{"formula": "free-standing (011) slab of polar orthorhombic (Pca21) HfO2 with 8 cation layers", "case": "polar axis c, with 1 NH3 taken up on each face per 37 Å² cell", "xc": "r²SCAN+rVV10", "remark": "not checked against measurements; includes the effect of the field from its faces' net charge; it may have no barrier to the lower form; only metastable", "energy above the lowest structure found for this film [meV per cation]": 56}
{"formula": "amorphous In-Ga mixed oxide with a molar In-to-Ga ratio of 1:2", "case": "O atom (bonded to 2 In and 2 Ga; 3.98 Å from the defect) at interstitial H (charge -1; as H on metal; nearest metals Ga at 1.5 Å, Ga at 2.8 Å, Ga at 3.0 Å, Ga at 3.3 Å and In at 3.4 Å)", "xc": "r²SCAN", "remark": "such values missed their lab check; a learned potential made the glass; usually not the lowest form at this charge; the sign means little, as η is near 1", "quadrupole coupling C_Q of ¹⁷O [MHz]": -3.88, "field-gradient asymmetry η": 0.91}
{"formula": "bare monoclinic ZrO2 (-111) slab", "case": "band of the Mo-O stretch of O bonded to Mo and Zr (the higher in wavenumber of 2 such; one mode per cell) at the reacting site after the step MoO2Cl2 → MoO2Cl* + Cl*, 1.3 nm² cell", "xc": "GGA-PBEsol", "remark": "not checked against measurements; the product may have lower forms", "infrared intensity (per cell, field normal to the surface) [km/mol]": 9.3}
{"formula": "Al-doped polar orthorhombic Hf0.25Zr0.75O2 (Pca2₁) with Al on 6.25% of cation sites and charge-compensating vacancies on 1.56% of O sites", "case": "stress-free, one quasi-random Zr23Hf7Al2O63 cell", "xc": "r²SCAN", "remark": "not checked against measurements", "calculated band gap (counting any defect levels) [eV]": 4.1}
{"formula": "amorphous multicomponent oxide with In, Ga and Zn cations in a mole ratio of 2:1:3", "case": "In atom (bonded to 4 O; 3.51 Å from the defect) at interstitial H (charge -1; as a hydroxyl; nearest metals Zn at 2.4 Å, Ga at 2.5 Å, Ga at 2.5 Å, Ga at 2.6 Å and Zn at 3.3 Å)", "xc": "HSE06 on r²SCAN geometries", "remark": "such values missed their lab check, which had only other elements; a learned potential made the glass; metals trap two of the electrons, and in HSE06 such forms are almost never as stable as charge +1; includes a lasting rearrangement of the glass; the sign means little, as η is near 1", "quadrupole coupling C_Q of ¹¹⁵In [MHz]": 329}
{"formula": "Ti3SiC2", "sg": "P63/mmc", "case": "Zn_Si center", "xc": "r²SCAN", "Bader charge of Zn [e]": -0.71, "magnetic moment of Zn [μB]": 0, "relaxation volume [Å³]": 3.2, "shortest Zn-Ti distance [Å]": 2.73, "shortest Zn-Si distance [Å]": 2.97}
{"formula": "cubic BN (F-43m) with Se on 1.56% of the N sites (1.3×10²¹ cm⁻³)", "case": "periodic array of neutral dopants, at the undoped r2SCAN lattice, no spin-orbit coupling", "xc": "r²SCAN", "remark": "not checked against measurements", "band velocity relative to the undoped band's (corrected for the array's band folding, at the Fermi surface)": 0.99, "spectral weight kept by the unfolded band (at the Fermi surface) [%]": 92, "share of the band on Se (at the Fermi surface) [%]": 3.9, "share of the band on the replaced atom before doping (at the Fermi surface) [%]": 0.6}
{"formula": "SiC", "sg": "P63mc", "case": "C-site N impurity at the basal 90° Shockley partial dislocation with Si core, 4H polytype, Burgers vector 1/3⟨1-100⟩, line along ⟨11-20⟩, glide plane (0001), core structure: glide set, with the single-period reconstruction, one defect per 12.3 Å of line", "xc": "HSE06 on r²SCAN geometries", "remark": "the same calculation in r2SCAN missed its lab check in Si; the clean core has a lower form, which was corrected for", "binding energy to the dislocation (positive if they attract, charge +1) [eV]": 0.25}